When the band of the antisymmetric C-H stretch of CH3 bonded to C (2 modes per cell) at the reacting site before the step O-Ru(EtCp)* + N2H4 → O-Ru(NHNH2)* + EtCpH (earlier: Ru(EtCp)(dmpd) binds at O-H and loses dmpd as Hdmpd; dmpd = 2,4-dimethylpentadienyl) on hydroxylated α-cristobalite SiO2(101) (single silanols, 4.9 OH/nm²) (1.6 nm² cell) is calculated with DFT-PBEsol (remark: not checked against measurements; another conformer than in r2SCAN+rVV10), the infrared intensity (per cell, field normal to the surface) is 9.1 km/mol.

We ran DFT-PBEsol on the band of the Ge-O stretch of OH bonded to Ge (one mode per cell) at the reacting site after the step H2O(g) → OH* + H* (at neighbouring atoms of two dimers in one row (bare Ge and bare Ge)) on clean Si(001)-(2×1) surface (2.4 nm² cell) (remark: not checked against measurements; the product may have lower forms) and found that its infrared intensity (per cell, field normal to the surface) is 26 km/mol.

We ran DFT-PBEsol on the band of the bend of CH bonded to two C and Hf (the 5th highest in wavenumber of 5 such; 5 modes per cell) at the reacting site after the step N-H* + Hf(MeCp)2Me(OMe) → N-Hf(MeCp)2(OMe)* + CH4 on β-Si3N4(0001) (NH2: 6.0 nm⁻², NH: 6.0 nm⁻²) (1.5 nm² cell) (remark: not checked against measurements; the product may have lower forms) and found that its infrared intensity (per cell, field normal to the surface) is 20 km/mol.

We ran DFT-PBEsol on the band of the antisymmetric Mo-O stretch of O bonded to Mo (one mode per cell) at the reacting site after the step O-H* + MoO2Cl2 → O-MoO2Cl* + HCl on amorphous InGaZnO4 slab bearing 6.9 OH per square nanometer of surface (1.2 nm² cell) (remark: not checked against measurements; one small patch, and a learned potential made the glass; the product may have lower forms; rough, from few k-points) and found that its infrared intensity (per cell, summed over both in-plane directions) is 390 km/mol.

When the band of the symmetric Ru-C stretch of CH bonded to two C and Ru (mixed with the skeletal bend at CH bonded to two C and Ru; one mode per cell) at the reacting site before the step C5H5* → C5H4* + H* (earlier: Cp is adsorbed alone) on bare Ru(0001) (1.0 nm² cell) is calculated with r2SCAN+rVV10 (remark: not checked against measurements), the infrared intensity (per cell, field normal to the surface) is 0.1 km/mol.

When the band of the rock of CH3 bonded to Si (the 2nd highest in wavenumber of 3 such; 2 modes per cell) at the reacting site before the step O-SiMe3* + Al2Me6 → O-Al2Me5* + SiMe4 (earlier: SiMe3(NMe2) binds at O-H and loses NMe2 as HNMe2) on hydroxylated alpha-Al2O3 (0001) carrying 15.3 × 10¹⁴ bridging OH/cm² (1.4 nm² cell) is calculated with DFT-PBEsol (remark: not checked against measurements), the infrared intensity (per cell, field normal to the surface) is 4.2 km/mol.